DFT results

| Formula | Space group | Theory | Result |
|---|---|---|---|
| GdCu2InO4 | P-3m1, #164 | r2SCAN+SOC | Gd orbital moment for magnetization along [−0.07 −0.14 1] 0.019 Bohr magnetons; orbital contribution to the Gd magnetic moment with spins oriented along the a axis 0.017 Bohr magnetons |
| Hf4MnRu3 | P4/mmm, #123 | r2SCAN+SOC | local orbital moment on Mn for spin quantisation along the c axis 0.020 Bohr magnetons |
| Hf2FePt9 | P4/mmm, #123 | r2SCAN+SOC | orbital contribution to the Fe magnetic moment with spins oriented along the a axis 0.056 Bohr magnetons; local orbital moment on Fe for spin quantisation along the c axis 0.060 Bohr magnetons |
| MnPd2Zn | I4/mmm, #139 | r2SCAN+SOC | local orbital moment on Mn for spin quantisation along the c axis 0.014 Bohr magnetons; orbital contribution to the Mn magnetic moment with spins oriented along the a axis 0.014 Bohr magnetons |
| Mn2VAl | P4/mmm, #123 | r2SCAN+SOC | local orbital moment on Mn for spin quantisation along the c axis 0.010 Bohr magnetons; orbital contribution to the Mn magnetic moment with spins oriented along the a axis 0.011 Bohr magnetons |
| Sr3CoO5 | I4/mcm, #140 | r2SCAN+SOC | local orbital moment on Co for spin quantisation along the c axis 0.042 Bohr magnetons; orbital contribution to the Co magnetic moment with spins oriented along the a axis 0.037 Bohr magnetons |
| V2IrGe | P2_1/m, #11 | r2SCAN+SOC | Ir orbital moment for magnetization along [1 0 −0.57] 0.007 Bohr magnetons; Ir orbital moment for magnetization along [0.81 0 1] 0.009 Bohr magnetons |
| NiSbS | Pmn2_1, #31 | r2SCAN+SOC | Ni orbital moment for magnetization along the b axis 0.036 Bohr magnetons; orbital contribution to the Ni magnetic moment with spins oriented along the a axis 0.037 Bohr magnetons |
| Y2FeCuC | P4/mmm, #123 | r2SCAN+SOC | local orbital moment on Fe for spin quantisation along the c axis 0.055 Bohr magnetons; orbital contribution to the Fe magnetic moment with spins oriented along the a axis 0.028 Bohr magnetons |
| V5Mn4Ru | P4/mmm | r2SCAN+SOC | local orbital moment on Ru for spin quantisation along the c axis 0.032 Bohr magnetons; orbital contribution to the Ru magnetic moment with spins oriented along the a axis 0.030 Bohr magnetons |
| Rb2FeIF6 | I4/mmm, #139 | r2SCAN+SOC | Fe orbital moment for magnetization along [0 −0.03 1] 0.009 Bohr magnetons; orbital contribution to the Fe magnetic moment with spins oriented along the a axis 0.016 Bohr magnetons |
| Fe2NiIr | Cmmm, #65 | r2SCAN+SOC | orbital contribution to the Fe magnetic moment with spins oriented along the a axis 0.067 Bohr magnetons |
| Sr4AlRuO8 | Cmmm, #65 | r2SCAN+SOC | Ru orbital moment for magnetization along the b axis -0.015 Bohr magnetons; orbital contribution to the Ru magnetic moment with spins oriented along the a axis -0.013 Bohr magnetons |
| VWPt4 | P4/mmm, #123 | r2SCAN+SOC | local orbital moment on V for spin quantisation along the c axis -0.013 Bohr magnetons |
| hexagonal GdCl3 | - | r2SCAN+SOC | local orbital moment on Gd for spin quantisation along the c axis 0.015 Bohr magnetons; orbital contribution to the Gd magnetic moment with spins oriented along the a axis 0.016 Bohr magnetons |
| CsMnScSe3 | Cmcm | r2SCAN+SOC | Mn orbital moment for magnetization along [0.04 1 0] 0.021 Bohr magnetons; μ_orb of Mn (spins ∥ [1 0 0]) 0.019 Bohr magnetons |